compound, symmetry, system, method, remark, result, experimental value
γ-InSe, "R3m, No. 160", +2.25% shear strain between [1-100] and [11-20], PET-OMat-S+D3(BJ) (machine-learned potential), without LO-TO splitting, highest phonon wavenumber at q = 0 (without LO–TO splitting) 221 1/cm, "unstrained InSe (γ (3R), R3m): highest zone-centre phonon = 225 cm⁻¹ (single crystal, A1 nonpolar mode, Raman scattering)"
AuTi4C2Sb, "P-6m2, No. 187", -, GGA-PBEsol, -, ΔEf -0.74 eV atom⁻¹, -